compound & system & method & remark & isotropic hyperfine parameter a for ¹⁹⁷Au [MHz] & dipolar part T of the ¹⁹⁷Au hyperfine coupling (A∥ = a$_{iso}$ + 2T) [MHz] \\
\hline
monoclinic ZrO$_2$ & Au$_{Zr}$ defect, charge 0, spin 1/2, about C1 symmetry, nucleus: Au with 4 O at 1.94 to 2.01 Å, part of the defect, 3.03 Å from the atom with the most spin & PBEsol on HSE06 geometries & transition-metal guests' couplings missed their lab check; this charge is never the stable one & 12.7 & 0.73 \\